DFT results

ruthenium oxide(001) surface (space group No. 136), 6.2 Å slab; r2SCAN; surface formation energy 2.0 J/m2
SrCaTi2O6 (space group I-42m), (100) surface, 8.2 Å film; rigid-ion Morse (force field); surface formation energy 1.6 J/m2
WMoGe2Si2 (space group Amm2), (010) surface, 4.6 Å film; PBE; surface formation energy 1.8 J/m2
CeSn3(111) surface (space group No. 221), 8.2 Å slab; MACE-MPA-0 (machine-learned potential); surface formation energy 0.7 J/m2
PtCdPb(110) surface (space group No. 216), 9.2 Å slab; PBEsol; surface formation energy 0.8 J/m2
δ′-dititanium nitride(001) surface, 4.4 Å slab; PBE (remark: doubtful: it includes the strain energy of another functional's geometry); surface formation energy 1.7 J/m2
β-Ga2O3 (space group C2/m), (001) surface, 11.3 Å film; r2SCAN; surface formation energy 1.3 J/m2
rock-salt TaC (space group Fm-3m), (110) surface, 9.5 Å film; revPBE (remark: doubtful: it includes the strain energy of another functional's geometry); surface formation energy 3.1 J/m2; vs observed: TaC (phase not stated): mean surface energy = 1.29 J/m² (1373 K)
PbCdTe2 (space group R-3m), (11-20) surface, 9.0 Å film; PBE; surface formation energy 0.1 J/m2
GaAlP2 (space group P-4m2), (100) surface, 5.8 Å film; PET-OMat-S+D3(BJ) (machine-learned potential); surface formation energy 1.1 J/m2
Ca2GaSn(010) surface (space group No. 38), 6.8 Å slab; PET-OMat-S (machine-learned potential); surface formation energy 0.7 J/m2
hafnium oxysulfide(001) surface (space group No. 198), 8.4 Å slab; LDA (remark: doubtful: it includes the strain energy of another functional's geometry); surface formation energy 1.9 J/m2
ilmenite-type LN(0001) surface, 18.9 Å slab; optB88-vdW (remark: doubtful: it includes the strain energy of another functional's geometry); surface formation energy 0.5 J/m2
IrPd2NiGe2(100) surface (space group No. 129), 7.4 Å slab; PBEsol; surface formation energy 1.6 J/m2
triiron silicide(111) surface (space group No. 221), 4.1 Å slab; PBE; surface formation energy 1.9 J/m2
TaWN2(11-20) surface (space group No. 187), 5.8 Å slab; PET-OMat-S (machine-learned potential); surface formation energy 2.0 J/m2
PdAu (space group R-3m), (11-20) surface, 8.4 Å film; EAM (force field); surface formation energy 1.4 J/m2
InAlAsSb (space group R3m), (11-20) surface, 7.8 Å film; r2SCAN (remark: doubtful: it includes the strain energy of another functional's geometry); surface formation energy 0.4 J/m2
α-cristobalite silicon dioxide(100) surface, 7.6 Å slab; MACE-MPA-0 (machine-learned potential); surface formation energy 0.5 J/m2; vs observed: SiO2 (amorphous): mean surface energy = 0.27 J/m² (surface enthalpy)
trirutile-type magnesium tantalate(001) surface, 13.8 Å slab; PBEsol; surface formation energy 2.3 J/m2
BaCr2As2(101) surface (space group No. 139), 7.6 Å slab; SevenNet-l3i5 (machine-learned potential) (remark: not the ground state); surface formation energy 0.7 J/m2
monoclinic HfO2 (space group P21/c), (010) surface, 5.2 Å film; MACE-MPA-0+D3(BJ) (machine-learned potential); surface formation energy 2.8 J/m2
NaAlGe (space group P4/nmm), (100) surface, 12.4 Å film; MS2 (remark: doubtful: it includes the strain energy of another functional's geometry); surface formation energy 0.6 J/m2
ordered Hf0.5Zr0.5O2(010) surface (space group No. 65), 3.5 Å slab; MACE-MPA-0 (machine-learned potential); surface formation energy 1.6 J/m2
ordered Cd0.2Zn0.8S(11-20) surface (space group No. 160), 5.8 Å slab; PBEsol; surface formation energy 0.5 J/m2
Ti2TaWN2(110) surface (space group No. 99), 6.5 Å slab; PBEsol; surface formation energy 1.8 J/m2
WC-type niobium mononitride(11-20) surface (space group No. 187), 10.3 Å slab; PBEsol; surface formation energy 3.2 J/m2
hawleyite (cadmium(II) sulfide), (110) surface, 12.4 Å slab; PBEsol; surface formation energy 0.4 J/m2
zinc-blende GaAs (space group F-43m), (110) surface, 6.0 Å film; PET-OMAD-S (machine-learned potential); surface formation energy 0.7 J/m2; vs observed: surface energy = 0.76 J/m² (single crystal, (110) face, double cantilever beam)
bismuth oxytelluride(101) surface (space group No. 139), 11.4 Å slab; PBEsol+D3(BJ) (remark: doubtful: it includes the strain energy of another functional's geometry); surface formation energy 1.1 J/m2
WGeSi(010) surface (space group No. 65), 4.0 Å slab; r2SCAN (remark: doubtful: it includes the strain energy of another functional's geometry); surface formation energy 2.0 J/m2
chalcostibite copper antimony disulfide(100) surface (space group No. 62), 9.0 Å slab; r2SCAN; surface formation energy 0.5 J/m2